Mg on Ga's site next to Si on Ga's site in beta-Ga2O3 (space group C2/m) (charge 0, on the Ga site with 6 O at 1.94 to 2.07 Å and the Ga site with 4 O at 1.84 to 1.87 Å) was studied in r2SCAN, where its Ga Bader charge (one atom, 4.1 Å from the defect center) equals 2.00 e and its Ga Bader charge (one atom, 4.6 Å from the defect center) equals 2.00 e.

The vacancy-gallium pair (VAs–GaAs) in ZB gallium(III) arsenide (charge -1, atom: Ga with 4 Ga at 2.34 to 2.42 Å, part of the defect) was studied in r2SCAN, where its ground-state Bader charge of Ga equals -0.05 e and its shift in the QTAIM atomic charge of Ga from its value in the defect-free crystal equals -0.72 e.